Simulation summary

| crystal | space group | functional | calculated E$_{gap}$ [eV] | experiment |
|---|---|---|---|---|
| orthorhombic Al$_2$SrSe$_4$ | Cccm | r²SCAN | 3.7 | - |
| tetragonal SnBrF | P4/nmm | HSE | 2.7 | - |
| orthorhombic BeO | Pnma | r²SCAN | 7.5 | BeO (adamantine): band gap 10.5 eV (300 K) |
| tetragonal ZrCs$_2$H$_4$F$_2$ | I4/mmm | HSE | 3.1 | - |
| orthorhombic Ga$_3$Sb$_2$As | Cmc2$_1$ | HSE | 0.9 | - |
| NaZn3ScS5 | R3m | HSE | 2.8 | - |
| monoclinic KSeO$_2$F | P2$_1$/m | r²SCAN | 3.9 | - |
| monoclinic Ta$_3$Rb$_4$SbO$_{12}$ | Pm | G0W0 with spin-orbit coupling | 4.1 | - |